PBEsol predicts that KCsLiVTe4 [I-4] (remark: doubtful) has a mean high-frequency relative permittivity of 7.786 and a directionally averaged long-wavelength refractive index of 2.790. PBEsol gives Ba2In2O5 [Ima2] (ε_biax = +2% in the (001) plane, all other strains zero) (remark: doubtful) a mean high-frequency relative permittivity of 4.747 and a directionally averaged long-wavelength refractive index of 2.179. r2SCAN+D4 predicts that Ba2MgAlBO6 [R3m] has a mean high-frequency relative permittivity of 3.393, a directionally averaged long-wavelength refractive index of 1.842 and a birefringence (n_e − n_o) of -0.041. PBEsol gives Mg2BiPO6 [Cmcm] a mean high-frequency relative permittivity of 3.552 and a directionally averaged long-wavelength refractive index of 1.885. PBEsol predicts that K4PdPtS4 [Cm] has a mean high-frequency relative permittivity of 5.530 and a directionally averaged long-wavelength refractive index of 2.352. r2SCAN+D3(BJ) predicts that MgZn5Te6 [P3m1] has a mean high-frequency relative permittivity of 7.166 and a directionally averaged long-wavelength refractive index of 2.677. r2SCAN+D3(BJ)-ATM gives KBiSe2 [R3m] (at p = 6 GPa) a mean high-frequency relative permittivity of 8.315 and a directionally averaged long-wavelength refractive index of 2.884. PBEsol gives LuNbS4 [P2/c] (remark: doubtful) a mean high-frequency relative permittivity of 13.42 and a directionally averaged long-wavelength refractive index of 3.663.